{"compound": "wurtzite-structure Al0.67Sc0.33N with 18.8% cation-site occupancy by germanium and 6.25% charge-compensating metal-site vacancies", "system": "0 GPa, Al20Sc16Ge9N48 quasirandom supercell, single configuration", "method": "r2SCAN meta-GGA", "remark": "the same calculation in r2SCAN+rVV10 missed its lab check", "square of the thickness-mode electromechanical coupling factor k_t [%]": 18.8}
{"compound": "clean (111) surface of iridium", "system": "Si atom (bonded to N and 3 C) of intact adsorbed SiMe3(NMe2), coverage 0.98 × 10¹⁴ cm⁻²", "method": "RPBE ΔSCF on r2SCAN+rVV10 geometries", "remark": "its lab check passed, but had no case like this", "Si 2p3/2 core-electron binding energy (CEBE) from E_F on a scale anchored to one measured line [eV]": 100.79}
{"compound": "TiC", "space_group": "No. 225", "system": "Si substitutional on C", "method": "PBEsol on r2SCAN geometries", "remark": "not checked against measurements", "dissolution energy of Si with bulk Si and diamond as reference states [eV]": 3.12}
{"compound": "amorphous In-Ga-Zn oxide (In:Ga:Zn = 2:1:1)", "system": "O atom (bonded to 2 Ga and 1 Zn; to 1 In, 2 Ga and 1 Zn without the defect; 1.97 Å from the defect) at interstitial H (charge -1; as a hydroxyl; nearest metals Ga at 2.4 Å, Ga at 2.7 Å, In at 2.7 Å, Ga at 2.8 Å and Ga at 3.1 Å)", "method": "LAK on r2SCAN geometries", "remark": "such values missed their lab check; a learned potential made the glass; the structure isn't a minimum in HSE06; it may ionize in a larger cell; metals trap two of the electrons, and in HSE06 such forms are almost never as stable as charge +1", "C_Q (e²qQ/h) of ¹⁷O [MHz]": 3.71}
{"compound": "3C-SiC", "space_group": "No. 216", "system": "interstitial Fe, +2 charge state, excluding phonon scattering by free carriers", "method": "HSE06 (partly with r2SCAN force constants) + T-matrix and Boltzmann transport", "remark": "the same calculation in r2SCAN missed its lab check on dopants that give free carriers; the defect's scattering is probably a little low; may not be converged in the phonon mesh", "defect concentration for a 10% reduction in lattice thermal conductivity at 300 K [cm⁻³]": 6.7e+18, "defect concentration for a 50% reduction in lattice thermal conductivity at 300 K [cm⁻³]": 9.6e+19}
{"compound": "amorphous phase of In-Ga-Zn-O with 2:1:3 cation stoichiometry", "system": "Zn atom (bonded to 5 O; 3.11 Å from the defect) at an O vacancy (charge +2; the missing O was bonded to 2 In and 2 Zn; nearest metals Zn at 2.5 Å, Zn at 2.5 Å, In at 2.5 Å, In at 3.0 Å and Zn at 3.1 Å)", "method": "r2SCAN meta-GGA", "remark": "not checked against measurements; a learned potential made the glass; without the cell's charged background, about 0.2 eV higher per unit of positive charge; with the core hole its sign may differ", "initial-state Zn 1s core-level binding energy shift relative to the Zn average in the defect-free film [eV]": -0.10, "ΔE_B(Zn 1s, initial state) with respect to the same site in the defect-free cell [eV]": 0.22}
{"compound": "α-cristobalite SiO2(101) surface with 4.9 single silanol groups per nm²", "system": "band of the bend of OH bonded to Hf and Si (mixed with the bend of OH bonded to Si; motion of the slab's own bonds; the higher in wavenumber of 2 such; 2 modes per cell) at the reacting site before the step Hf-O-H* + HfCl4 → Hf-O-HfCl3* + HCl (earlier: HfCl4 binds at O-H and loses Cl as HCl, then H2O replaces the grafted group's Cl with OH, releasing HCl (three times)), A_cell = 1.6 nm²", "method": "DFT (PBEsol)", "remark": "such values missed their lab check in r2SCAN+rVV10", "intensity-weighted ⟨ν̃_harm⟩ [cm⁻¹]": 974}
{"compound": "NiAl", "space_group": "No. 221", "system": "vacancy-mediated migration of Sn, substitutional on the Al site, paired with V_Al", "method": "optB86b-vdW on r2SCAN geometries", "remark": "not checked against measurements", "impurity–vacancy binding energy (positive if attractive) [eV]": 0.52}
{"compound": "vacuum-separated ZrO2 (110) slab containing 8 cation layers and constructed from the monoclinic structure (space group P21/c)", "system": "each face with 1 extra O in peroxide form per 39 Å² surface cell", "method": "r2SCAN+rVV10", "remark": "not checked against measurements", "surface stress f_xx (x along the 5.29 Å cell edge, tensile > 0) [N/m]": -1.48, "tension-positive surface stress at right angles to the cell's 5.29 Å side [N/m]": 2.72, "magnitude of the surface shear stress along the 5.29 Å cell edge [N/m]": 1.76}
{"compound": "polycrystalline face-centred cubic Cu wire with a 1-nm nonconductive liner", "system": "trench twice as deep as wide, 295 K, diffuse walls, grain length three times the conductor's width", "method": "PBEsol + a Boltzmann-Landauer line model", "remark": "not checked against measurements; some of the line model's inputs missed their lab checks; the grain boundaries' resistance may not be converged; the grain boundaries' resistance may depend on the cell", "R/L (w_trench = 12 nm) [Ω/μm]": 293}
{"compound": "Ru(0001), with a quarter layer of O in hcp hollows (2×2)", "system": "C atom (bonded to 3 H and C; one of 3 alike) of intact adsorbed tBuNH2, coverage 0.99 per nm²", "method": "r2SCAN on r2SCAN+rVV10 geometries", "remark": "the hole is probably overscreened in this small cell", "Bader charge on C in the core-hole state, including the charge of the hole [e]": -1.12, "Bader electrons gained by the adsorbate upon core-hole creation (overestimates the charge transfer)": 0.26}
{"compound": "non-crystalline InGaZnO4 formed by cooling at 3 kelvin per picosecond", "system": "O atom (bonded to 1 In and 2 Ga; to 1 In, 2 Ga and 1 Zn without the defect; 3.37 Å from the defect) at interstitial H (charge -1; as H on metal; nearest metals Zn at 1.7 Å, In at 1.8 Å, In at 2.8 Å, Ga at 3.3 Å and Zn at 3.5 Å)", "method": "r2SCAN meta-GGA", "remark": "not checked against measurements; a learned potential made the glass; usually not the lowest form at this charge; without the cell's charged background, about 0.2 eV higher per unit of positive charge; with the core hole its sign may differ", "initial-state O 1s core-level binding energy shift relative to the O average in the defect-free film [eV]": 0.52, "ΔE_B(O 1s, initial state) with respect to the same site in the defect-free cell [eV]": 0.17}